Calculated properties

ordered Ga<sub>0.5</sub>Al<sub>1.5</sub>BP<sub>3</sub> (C2), Si atom occupying a P lattice site (next to 2 Al and 2 B), sublattice concentration 1/18 by DFT (r2SCAN) → substitution energy E<sub>sub</sub> 1.8 eV
ordered Ba<sub>0.5</sub>Ca<sub>0.5</sub>Au (P4/mmm), Zr atom occupying a Ca lattice site, sublattice concentration 1/8 by hybrid DFT (HSE06) (remark: doubtful: it includes the strain energy of another functional's geometry) → substitution energy E<sub>sub</sub> 0.9 eV
NbVCo2Ge2 (Pm), Ir substituting for Co (site 1 of 8), 1 in 16 by DFT (PBEsol) → substitution energy E<sub>sub</sub> 0.4 eV
Ba<sub>3</sub>TiSn<sub>2</sub>O<sub>9</sub> (P-3m1), Pb atom occupying a Sn lattice site, sublattice concentration 1/4 by DFT (PBEsol) → substitution energy E<sub>sub</sub> 2.7 eV
Ba<sub>3</sub>NiO<sub>4</sub> (R-3c), Lu atom occupying a Ba lattice site, sublattice concentration 1/12 by N12 (remark: doubtful: it includes the strain energy of another functional's geometry) → substitution energy E<sub>sub</sub> -1.1 eV
Sn<sub>5</sub>Ge<sub>2</sub>Si<sub>5</sub> (Pm), Bi atom occupying a Sn lattice site (next to 1 Ge and 3 Sn), sublattice concentration 1/10 by r2SCAN+SOC (remark: doubtful: it includes the strain energy of another functional's geometry) → substitution energy E<sub>sub</sub> 0.8 eV
BaAg<sub>2</sub>SnS<sub>3</sub>Se (P1), Mn atom occupying an Ag lattice site (site 2 of 2), sublattice concentration 1/8 by DFT (PBEsol) → substitution energy E<sub>sub</sub> 0.5 eV
TiIrSi (Pnma), Au atom occupying an Ir lattice site, sublattice concentration 1/8 by vdW-DF-cx (remark: doubtful: it includes the strain energy of another functional's geometry) → substitution energy E<sub>sub</sub> 1.4 eV
stannite Cu<sub>2</sub>CdSiTe<sub>4</sub> (I-42m), Bi atom occupying a Te lattice site, sublattice concentration 1/16 by DFT (PBEsol) → substitution energy E<sub>sub</sub> 1.2 eV
Ga2SSeTe (Cm), Cl substituting for S, 1 in 6 by DFT (PBEsol) → substitution energy E<sub>sub</sub> 0.7 eV
Ru2B3 (P63/mmc), Se substituting for B (6-fold site), 1 in 24 by PET-MAD-S 1.6 (machine-learned potential) → substitution energy E<sub>sub</sub> 3.7 eV
Ca4Sn2N (I41/amd), P substituting for N, 1 in 4 by hybrid DFT (HSE06) → substitution energy E<sub>sub</sub> 0.3 eV
HfCuGaAl (Pmmm), Au atom occupying a Ga lattice site, sublattice concentration 1/8 by rev-vdW-DF2 (remark: doubtful: it includes the strain energy of another functional's geometry) → substitution energy E<sub>sub</sub> 0.1 eV
MgSiO3 post-perovskite (Cmcm), Nb substituting for Mg, 1 in 12 by DFT (r2SCAN) → substitution energy E<sub>sub</sub> 5.5 eV
Ca5Zn2Al (Fmmm), Sn substituting for Zn, 1 in 8 by DFT (LDA) (remark: doubtful: it includes the strain energy of another functional's geometry) → substitution energy E<sub>sub</sub> -1.1 eV
Pb<sub>3</sub>SnO<sub>6</sub> (R-3), Bi atom occupying a Sn lattice site, sublattice concentration 1/4 by hybrid DFT (HSE06) (remark: doubtful: it includes the strain energy of another functional's geometry) → substitution energy E<sub>sub</sub> 2.7 eV